Simulation summary

Sr2PtAs3 (space group Fmmm)
functional: r2SCAN+rVV10
reflectance at a wavelength of 450 nm: 45 %
reflectance at a wavelength of 550 nm: 42 %
reflectance at a wavelength of 633 nm: 38 %
reflectance at a wavelength of 650 nm: 37 %

HfCuGa (space group P6̄m2)
functional: DFT-r2SCAN
reflectance at a wavelength of 450 nm: 43 %
reflectance at a wavelength of 550 nm: 48 %
reflectance at a wavelength of 633 nm: 54 %
reflectance at a wavelength of 650 nm: 55 %